First-principles data

Compound & Space group & Case & Functional & Result \\
\hline
TaNbS4 & Cm & sheet, 1 layer & PBE+D3(BJ) & density of electronic states g(E) within roughly 0.2 eV on either side of the Fermi level 0.762 states/eV per atom \\
ScPtIn & P31m, #157 & neutral vacancy on the In sublattice, supercell of 27 atoms & PBEsol & mean outward relaxation of the nearest neighbours around the defect -0.146 angstrom; greatest distance moved by any host atom 0.383 angstrom \\